{"compound": "InGaZnO4", "space_group": "P2/m", "system": "Ag on Ga's site, Ga and Zn ordered in rows, charge 0, atom: O with 1 Ga at 1.95 Å, 1 Ag at 2.02 Å and 2 Zn at 2.06 Å, 2.0 Å from the defect", "method": "r2SCAN ΔSCF", "remark": "such values missed their lab check; less sure, as charge may have moved towards the hole", "core-level O 1s binding-energy shift (relative to the same site in the perfect crystal) [eV]": 0.32, "core-level O 1s binding-energy shift (relative to the mean over O's sites in the perfect crystal) [eV]": 0.39, "final-state (screening) part of the O 1s shift (relative to the same site in the perfect crystal) [eV]": -0.78}
{"compound": "α-cristobalite SiO2(101) with 4.9 single silanols per nm²", "system": "band of the O-H stretch of OH bonded to Hf and Si (one mode per cell) at the reacting site before the step Hf-O-H* + SiH3(NiPr2) → Hf-O-SiH3* + HNiPr2 (earlier: HfCl4 binds at O-H and loses Cl as HCl, then H2O replaces the grafted group's Cl with OH, releasing HCl (three times)), 1.6 nm² cell", "method": "rev-vdW-DF2", "mean length of the stretching bonds [Å]": 0.979}
{"compound": "silicon", "system": "interstitial Co complexed with an In substitutional, in its lowest form at each charge", "method": "HSE06", "lowest principal value of the elastic dipole (positive if it expands the crystal) (charge 0) [eV]": 7.8, "middle principal value of the elastic dipole (positive if it expands the crystal) (charge 0) [eV]": 7.8, "highest principal value of the elastic dipole (positive if it expands the crystal) (charge 0) [eV]": 11.4}
{"compound": "isolated slab with 12 metal-atom layers built from bulk antipolar Pbca ZrO2 in the (011) orientation", "system": "indexed on a 10.1 × 5.3 × 5.1 Å cell, bare", "method": "PBEsol on r2SCAN+rVV10 geometries", "remark": "not checked against measurements", "surface energy (mean of both faces) [J/m2]": 1.62, "energy relative to the bulk monoclinic (P21/c) phase [meV per cation]": 352.0, "energy of the crystal that it was cut from relative to the bulk monoclinic (P21/c) phase [meV per cation]": 41.0, "magnitude of the difference between its faces' vacuum levels [eV]": 0.01}
{"compound": "surface-hydroxylated m-HfO2(-111) (2.3 OH_t and 2.3 OH_br per nm²)", "system": "C atom (bonded to 3 H and C) of intact adsorbed HexSH, coverage 0.76 per nm²", "method": "r2SCAN+rVV10", "shortest bond length C-H [Å]": 1.09, "longest bond length C-H [Å]": 1.10, "bond length C-C [Å]": 1.53, "height above the adsorbate-free surface's top heavy atom [Å]": 1.4}
{"compound": "cyclo-[C(C(C)(CH3))CCC(CH2)CHCH] on Ru(0001)", "method": "optB88-vdW//rev-vdW-DF2", "remark": "the same calculation in rev-vdW-DF2 missed its lab check", "formation energy (against CH4(g) and H2(g)) [eV]": 9.04}
{"compound": "prereaction complex for MoOF4(g) + Si(NH2)4(g) → MoO(NH2)F3(g) + SiF(NH2)3(g)", "system": "singlet; second reactant: a molecular model of an amino group; surface modeled: silicon nitride", "method": "r2SCAN-D4//ωB97X-D3(BJ)", "remark": "not checked against measurements", "enthalpy at 298 K relative to the separated reactants [kJ/mol]": -97.2}
{"compound": "dissociative electron ionisation of an isolated SiOF molecule into SiF⁺, atomic oxygen and 2 outgoing electrons", "method": "PBE0-D3(BJ)//ωB97X-D3(BJ)", "remark": "not checked against measurements", "thermochemical threshold energy at 0 K [eV]": 13.07}
{"compound": "zinc-blende silicon carbide", "system": "Ta-on-Si substitution, charge +1, no free-carrier scattering", "method": "PBEsol (partly with r2SCAN force constants) + T-matrix and Boltzmann transport", "remark": "the same calculation in r2SCAN missed its lab check on dopants that give free carriers; the defect's scattering is probably a little low; from a small supercell, whose images affect the defect strongly", "lattice thermal conductivity at 300 K (1e17 defects/cm³) [W/(m K)]": 476, "lattice thermal conductivity at 300 K (1e18 defects/cm³) [W/(m K)]": 438, "lattice thermal conductivity at 300 K (1e19 defects/cm³) [W/(m K)]": 332, "lattice thermal conductivity at 300 K (1e20 defects/cm³) [W/(m K)]": 153}
{"compound": "bare Mo(110)", "system": "C atom (in C6H6N; bonded to H and 2 C, and to 2 Mo of the surface; one of 2 alike) of the adsorbed product of the step aniline → NHPh* + H* (aniline dissociates at a bond to H), coverage 0.89 per nm²", "method": "r2SCAN ΔSCF on r2SCAN+rVV10 geometries", "remark": "not checked against measurements; the product may have lower forms", "core-level C 1s binding-energy shift (relative to C bonded to H and 2 C in gaseous aniline, 1.39 and 1.40 Å from its heavy neighbours, after adding the adsorbate-free surface's work function) [eV]": -0.64, "initial-state part of the C 1s shift (relative to C bonded to H and 2 C in gaseous aniline, 1.39 and 1.40 Å from its heavy neighbours, after adding the adsorbate-free surface's work function) [eV]": 2.15, "final-state (screening) part of the C 1s shift (relative to C bonded to H and 2 C in gaseous aniline, 1.39 and 1.40 Å from its heavy neighbours, after adding the adsorbate-free surface's work function) [eV]": -2.79}
{"compound": "HCl adsorbed on amorphous Al2O3 with 7.2 OH per nm²", "system": "coverage 0.90 per nm², intact", "method": "r2SCAN+rVV10", "remark": "one small patch, and a learned potential made the glass; the surface is metastable, as it has a lower form; at best metastable, as a reacted form is lower in r2SCAN+rVV10", "deformation energy of the surface [eV]": 0.05, "deformation energy of the adsorbate [eV]": 0.03, "interaction energy of the deformed adsorbate and surface [eV]": -0.61, "nonlocal dispersion term of the adsorption energy [eV]": -0.13, "zero-point energy change on adsorption [eV]": 0.06, "highest harmonic wavenumber of the adsorbate [cm-1]": 2388}
{"compound": "amorphous In-Ga-Zn-O (In:Ga:Zn = 5:1:3)", "system": "H atom (neighbours Zn at 1.65 Å (which has 3 O), Zn at 1.65 Å (3 O); nearest O at 2.65 and 3.00 Å) at an O vacancy holding one H (charge -1; as H on metal; the missing O was bonded to 1 Ga and 2 Zn; nearest metals Zn at 2.0 Å, Zn at 2.0 Å, Ga at 2.1 Å, In at 2.6 Å and Ga at 3.3 Å)", "method": "HSE06 on r2SCAN geometries", "remark": "such values missed their lab check, which had only other elements; a learned potential made the glass; metals trap two of the electrons, and in HSE06 such forms are almost never as stable as charge +1", "quadrupole coupling C_Q of ²H [MHz]": 0.089, "field-gradient asymmetry η": 0.14}
{"compound": "β-gallium(III) oxide", "space_group": "C2/m, no. 12", "system": "Ga-site vacancy, on the Ga site with 4 O neighbours at a mean 1.84 Å, net spin 1 μB at charge -2 and 0 μB at charge -3, in a metastable form at charge -3", "method": "HISS", "remark": "one charge is never the lowest (negative U); an unsure charge correction; such values missed their lab check", "relaxation energy (charge -2, from the geometry of charge -3) [eV]": 1.40, "Huang Rhys factor (charge -2, from the geometry of charge -3)": 33, "effective phonon energy (charge -2, along the -2/-3 configuration coordinate) [meV]": 37, "relaxation energy (charge -3, from the geometry of charge -2) [eV]": 1.43, "Huang Rhys factor (charge -3, from the geometry of charge -2)": 32, "effective phonon energy (charge -3, along the -2/-3 configuration coordinate) [meV]": 41}
{"compound": "Ga-Zn-O in the amorphous phase (Ga:Zn at. ratio 5:1)", "system": "Ga atom (neighbours O at 1.83, 1.83 and 1.89 Å; nearest metal Ga at 3.03 Å; 1.91 Å from the defect) with the most spin in its sphere at an O vacancy (charge +1; the missing O was bonded to 3 Ga; nearest metals Ga at 1.8 Å, Ga at 1.9 Å, Ga at 2.5 Å, Zn at 3.1 Å and Ga at 3.4 Å)", "method": "r2SCAN", "remark": "not checked against measurements; a learned potential made the glass; this method's Ga and In couplings were 30 to 70% too small in two measured radicals; the isotropic part lacks core polarization; this form is never the stable one in HSE06", "isotropic ⁶⁹Ga hyperfine coupling [MHz]": 1928, "principal ⁶⁹Ga hyperfine value (smallest in size) [MHz]": 1859, "principal ⁶⁹Ga hyperfine value (middle in size) [MHz]": 1861, "principal ⁶⁹Ga hyperfine value (largest in size) [MHz]": 2063}
{"compound": "gas-phase ion-pair formation e⁻ + IrCp(NCMe) → Ir(NCMe)⁺ + Cp⁻ + e⁻", "system": "NCMe: acetonitrile", "method": "PBE0-D3(BJ)//ωB97X-D3(BJ)", "remark": "not checked against measurements", "thermochemical threshold energy at 0 K [eV]": 8.66}